First-principles data

At the HSE06@PBE level, CsO (space group Immm) ((100) in-plane biaxial strain of -1%) shows a calculated band gap of 3.44 eV.

At the HSE06@PBE level, ordered W0.5Mo0.5Se0.5Te1.5 (space group P3m1) ((0001) in-plane biaxial strain of +0.5%) (remark: doubtful: the step to a band edge, which was taken from another method's bands, may not hold here) shows a calculated band gap of 1.03 eV.

At the GW (G0W0 from PBE) level, ordered WSe1.5Te0.5 (space group P3m1) ((0001) in-plane biaxial strain of +1%) shows a calculated band gap of 1.14 eV.

According to PBE0@PBE, Pb5Ge3O8 (space group Cm) has a calculated band gap of 2.46 eV.

At the DFT (PBEsol) level, a sheet of Hf2SnS3Se3 (in-plane strain: +1.5%, biaxial) shows a calculated band gap of 0.49 eV.

At the LAK level, cubic ThO2 (under +5.4% shear between [001] and [110]) shows a calculated band gap of 4.95 eV. In the lab, unstrained ThO2 (Fm-3m) shows a band gap of 5.5 eV (approximate).

According to PBE0, YScO3 (space group P3m1) has a calculated band gap of 6.13 eV. As measured, YScO3 (amorphous) has a band gap of 6.0 eV (film).

According to DFT (PBE), La2CoAlO6 (space group P4/mmm) ((100) in-plane biaxial strain of +2%) has a calculated band gap of 0.00 eV.

According to PBE+D3, ordered In0.2Ga0.8As0.4Sb0.6 (space group R3m) ((0001) plane strained biaxially by +3%, remaining dimensions unchanged) has a calculated band gap of 0.00 eV.

According to DFT-LDA, PtGe (space group F-43m) has a calculated band gap of 0.00 eV. As measured, PtGe (phase not stated) has a band gap of 0 eV (a metal, no gap).

At the GW (G0W0 from PBE) level, 2H-SnS2 (under uniaxial strain of +2% in the [1-100] direction) shows a calculated band gap of 1.88 eV. When unstrained SnS2 (P-3m1) is measured, the band gap is 2.28 eV (single crystal, 300 K, indirect, XPS and IPES).

At the DFT (PBE) level, HfZrTiN3 (space group P3m1) ((0001) in-plane biaxial strain of +0.5%) shows a calculated band gap of 0.00 eV.

According to TPSS, ZrPCl (space group P-4m2) has a calculated band gap of 0.56 eV.

According to DFT (PBE), ordered CsCuBr2.5I0.5 (space group Fmm2) (cell parameters taken from Cs2Au2Br5I) (remark: doubtful) has a calculated band gap of 0.51 eV.

At the HSEsol level, Al5P2As3 (space group R3m) shows a calculated band gap of 1.91 eV.

At the r2SCAN+SOC level, TaSSe (space group P3m1) shows a calculated band gap of 0.00 eV. As measured, TaSSe (1T, P-3m1) has a band gap of 0 eV (a metal, no gap).

According to DFT (r2SCAN), Ag3Ga4 (space group I4/mmm) has a calculated band gap of 0.00 eV.

According to HSE06@PBE, wurtzite BeS (space group P63mc) has a calculated band gap of 4.70 eV. Measurements on BeS (F-43m) find a band gap of 5.5 eV.

According to DFT (PBEsol), Ca2MgOsO6 (space group Fm-3m) (cell parameters taken from Sr2MgOsO6) has a calculated band gap of 0.00 eV.

At the B3LYP level, C (space group Cmcm) shows a calculated band gap of 4.65 eV. In experiments on C (adamantine), the band gap is 5.6 eV (300 K).

At the GW (G0W0 from PBE) level, wurtzite BN ((10-10) in-plane biaxial strain of +0.8%) shows a calculated band gap of 6.75 eV. Experiment gives unstrained BN (hexagonal, P63/mmc) a band gap of 6.4 eV (approximate).

According to PBEsol0, Ba2SnTiO6 (space group P4/mmm) has a calculated band gap of 4.01 eV.

According to hybrid DFT (HSE06), zinc-blende AlSb has a calculated band gap of 1.74 eV. When it is measured, the band gap is 1.6 eV (sphalerite, 298 K).

At the DFT (PBE) level, Ba2NiMoS6 (space group Fm-3m) shows a calculated band gap of 0.00 eV.